First-principles data

Within r²SCAN+rVV10//rev-vdW-DF2, SiH₃N(CH₃)₂ adsorbed on the (110) facet of Mo₃Si with Si as the terminating layer (remark: the same calculation in rev-vdW-DF2 missed its lab check) is found to have an E_ad (negative = bound) of -2.46 eV and a formation energy relative to CH₄(g), NH₃(g), SiH₄(g) and H₂(g) of -0.61 eV. Within r²SCAN+rVV10//rev-vdW-DF2, SiF₃CH₃ on the (0001) surface of ruthenium (remark: the same calculation in rev-vdW-DF2 missed its lab check) is found to have an E_ad (negative = bound) of -0.44 eV and a formation energy relative to CH₄(g), SiH₄(g), HF(g) and H₂(g) of -4.56 eV. HMe-amd adsorbed on Sc/Si-terminated ScSi(010) (axes c < a < b) (HMe-amd: N,N'-dimethylacetamidine) was studied in rev-vdW-DF2 (remark: this method missed its lab check; the program warned about an electronic state), where its E_ad (negative = bound) equals -1.67 eV and its ΔE_form with CH₄, NH₃ and H₂ gases as the energy reference equals 2.88 eV. Within RPBE-D3//r²SCAN+rVV10, VCp2 adsorbed on hydroxylated α-Al2O3(0001), with 15.3 bridging OH per nm² (0.73 intact molecules per nm²) (remark: not checked against measurements) is found to have an energy of adsorption, negative when adsorption is favorable of -0.84 eV. Within r²SCAN+rVV10//rev-vdW-DF2, CH₄ on the (111) surface of iridium (remark: the same calculation in rev-vdW-DF2 missed its lab check) is found to have an E_ad (negative = bound) of -0.19 eV. TMA on Si(111) whose top Si atoms each carry one Cl (0.87 intact molecules per nm²) was studied in rev-vdW-DF2//r²SCAN+rVV10 (remark: not checked against measurements; counts from the monomer, though the vapour can be largely dimers; at best metastable, as a reacted form is lower in r2SCAN+rVV10), where its energy of adsorption, negative when adsorption is favorable equals -0.34 eV. Within r²SCAN+rVV10, C₂H₄/freestanding 1L-MoS₂ with V_S in the top S plane at a concentration of 1 per 16 sites of that plane (0.72 intact molecules per nm²) (remark: not checked against measurements) is found to have an energy of adsorption, negative when adsorption is favorable of -0.25 eV. adsorbed Zn(C₂H₅)₂ on Mo(110) with preadsorbed Cl at 8.0 atoms/nm² (cell cross-section 1.12 nm^2) was studied in r²SCAN+rVV10//rev-vdW-DF2 (remark: the same calculation in rev-vdW-DF2 missed its lab check on clean surfaces; the layer rearranges into a higher form than its reference, and a lower one may exist), where its E_ad (negative = bound) equals -0.91 eV. Within ωB97M-V//r²SCAN+rVV10, H2O adsorbed on hydroxylated monoclinic HfO2(-111), with 2.3 terminal OH, 2.3 bridging OH and 2.3 H2O per nm² (0.76 intact molecules per nm²) (remark: not checked against measurements) is found to have an energy of adsorption, negative when adsorption is favorable of -1.03 eV. Si(OH)(OtBu)3 adsorbed on α-cristobalite SiO2(101) with 4.9 single silanols per nm² (coverage 0.61 per nm², intact) was studied in RPBE-D3//r²SCAN+rVV10 (remark: the same calculation in r2SCAN+rVV10 missed its lab check), where its energy of adsorption, negative when adsorption is favorable equals -1.34 eV. HCOOH adsorbed on 4H-SiC(0001), with one H on each top Si atom (coverage 1.02 per nm², intact) was studied in r²SCAN+rVV10 (remark: not checked against measurements), where its energy of adsorption, negative when adsorption is favorable equals -0.18 eV. Within HSE06-D3//r²SCAN+rVV10, SF₆ on clean monoclinic ZrO₂(1̄11) (0.75 intact molecules per nm²) (remark: not checked against measurements) is found to have an energy of adsorption, negative when adsorption is favorable of -0.40 eV. Within r²SCAN+rVV10//rev-vdW-DF2, CH₃ adsorbed on the mixed aluminum/nickel-terminated (110) face of NiAl already covered with 8.5 CO species per square nanometer (cell cross-section 0.94 nm^2) (remark: the same calculation in rev-vdW-DF2 missed its lab check on clean surfaces) is found to have an E_ad (negative = bound) of -1.28 eV and an adsorption energy penalty vs. the clean surface (positive = weaker binding) of 0.41 eV. acetone adsorbed on bare Co(0001) (1.19 intact molecules per nm²) was studied in vdW-DF2 (remark: the same calculation in r2SCAN+rVV10 missed its lab check), where its energy of adsorption, negative when adsorption is favorable equals -0.27 eV. CH3CCH adsorbed on Si/Ti-terminated C54-TiSi2(131) (axes a < b < c) was studied in rev-vdW-DF2 (remark: this method missed its lab check), where its E_ad (negative = bound) equals -2.79 eV and its formation energy with CH₄(g) and H₂(g) as reference states equals 2.05 eV. SiH(NMe2)3 adsorbed on bare Cu(111) (1.14 intact molecules per nm²) was studied in vdW-DF2 (remark: the same calculation in r2SCAN+rVV10 missed its lab check), where its energy of adsorption, negative when adsorption is favorable equals -0.68 eV.